DFT results

EAM (force field) predicts that Mo5Ti in P4/mmm (+1% strain applied along the [100] axis) has an atomic volume of 15.9 Å³ per atom.

MACE-MPA-0 (machine-learned potential) predicts that HfNb5CN5 in P3m1 (at 4 GPa) has an atomic volume of 11.1 Å³ per atom.

GGA-PBEsol gives SnPbTe2 in P4/mmm (+2.4% strain applied along the [001] axis) an atomic volume of 33.1 Å³ per atom.

SevenNet-0 (machine-learned potential) predicts that ZnCd3S2Se2 in Pm (ε_biax = -1.2% in the (001) plane) has an atomic volume of 26.1 Å³ per atom.

MACE-MPA-0 (machine-learned potential) predicts that NaBiTi2O6 in C2/m has an atomic volume of 15.9 Å³ per atom.

GFN1-xTB (tight binding) predicts that SnSiGe2 in P3m1 (+3% uniaxial strain along [1-100]) has an atomic volume of 25.8 Å³ per atom.

r²SCAN predicts that NbTi3Hf2N6 in C2/m (ε_biax = +1% in the (001) plane) has an atomic volume of 10.6 Å³ per atom.

GGA-PBE predicts that Al4TaW in Imma has an atomic volume of 15.7 Å³ per atom.